[rev-vdW-DF2] the reaction CHCHCHCHCH* → CHCHCH* + C2H2* on Al-terminated NiAl(100): transition-state C–C bond length for the bond being broken = 2.22 Å, imaginary frequency of the transition state (magnitude, rigid slab) = 266 cm-1, net charge on the adsorbate at the saddle point (Bader partitioning) = -3.66 e, E_ZPE(TS) − E_ZPE(IS) = -0.06 eV
[rev-vdW-DF2] the reaction CH2C(C)CH* → CH2CC* + CH* on Al-terminated D023-ZrAl3(110): transition-state C–C bond length for the bond being broken = 2.09 Å, imaginary frequency of the transition state (magnitude, rigid slab) = 376 cm-1, net charge on the adsorbate at the saddle point (Bader partitioning) = -3.28 e, E_ZPE(TS) − E_ZPE(IS) = -0.07 eV
[rev-vdW-DF2] C2H4(ads) → 2 CH2(ads) on Ni2Al3(10-11) with Al termination: transition-state C–C bond length for the bond being broken = 2.36 Å, imaginary frequency of the transition state (magnitude, rigid slab) = 383 cm-1, net charge on the adsorbate at the saddle point (Bader partitioning) = -1.94 e, E_ZPE(TS) − E_ZPE(IS) = -0.11 eV